DFT results

We ran PBE on ordered Hf0.5Zr0.5O2 (space group P-4m2) (external pressure of 3 GPa) (remark: doubtful) and found that its hole effective mass m_h* harmonically averaged over directions is 1.612 m0.

We ran PET-OMat-S (machine-learned potential) on Al2ZrO5 (space group Cmcm) and found that its atomic volume is 11.5 Å^3/atom.

When KScZr2O6 (space group I-42m) is calculated with MACE-MPA-0 (machine-learned potential), the enthalpy of formation is -3.14 eV per atom.

When WMoO6 (space group Pmc21) (+1% biaxial strain in the (001) plane) is calculated with rev-vdW-DF2, the atomic volume is 12.8 Å^3/atom.

We ran r2SCAN+rVV10 on Ga2NI (space group P-6m2) and found that its crystallographic density D_x is 5.437 g cm⁻³, its average distance from each atom to its closest neighbor is 2.409 angstrom, its lattice parameter along the a axis is 3.268 angstrom, its cell length c is 18.52 angstrom and its ⟨d⟩ from the I site to its 3 NNs is 3.132 angstrom.

We ran GLLB-SC on trigonal LN ((0001) in-plane biaxial strain of -1.5%) and found that its computed smallest direct gap is 6.107 eV. When unstrained LiNbO3 (R3c) is measured, the smallest direct gap is 4.0 eV (single crystal, 298 K, direct transition).

When As3InS3Se3 (space group R3m) is calculated with PBE+D3(BJ), the enthalpy of formation is -0.23 eV per atom.

When MoCr2Si6 (space group C222) ((010) in-plane biaxial strain of +1%) is calculated with PBEsol, the E_strain is 3.522 meV/atom and the mean in-plane stress (negative in compression) is 4.775 GPa.

When Cs4Sn3S3 (space group Fmm2) is calculated with PBEsol, the atomic volume is 39.3 Å^3/atom.

When WMoSSe3 (space group Cm) is calculated with r2SCAN+rVV10 (remark: doubtful), the conduction-band effective mass is 0.56 m0.

We ran LAK on HfMn2 (space group P63/mmc) ((11-20) in-plane biaxial strain of -1%) and found that its mean density of states in a window of roughly ±0.4 eV centred on E_F is 1.094 states/eV per atom.

We ran GW (G0W0 from PBE) on ordered Ge0.5Si0.5S2 (space group I-4) (+3% uniaxial deformation along [001]) and found that its computed smallest direct gap is 3.951 eV.